Calculated properties

According to HSE06 on r2SCAN geometries, a Ga atom (bonded to 4 O at 1.83 to 1.86 Å) (the lower in coupling of 2 such) in amorphous InGaZnO4 (a-InGaZnO4) (defect-free quenched configuration #8) (remark: such values missed their lab check; a learned potential made the glass) has a ⁷¹Ga quadrupole coupling constant (C_Q) of 12.4 MHz.
At the LAK on r2SCAN geometries level, a Ga atom (bonded to 4 O; to 5 O without the defect; 2.49 Å from the defect) at an O vacancy (charge 0; the missing O was bonded to 1 In, 2 Ga and 1 Zn; nearest metals In at 1.4 Å, Ga at 1.8 Å, Zn at 2.5 Å, Ga at 2.5 Å and Ga at 3.5 Å) in amorphous indium gallium zinc oxide with an atomic ratio of In:Ga:Zn = 1:2:1 (remark: such values missed their lab check; a learned potential made the glass) shows a ⁷¹Ga quadrupole coupling constant (C_Q) of -11.5 MHz.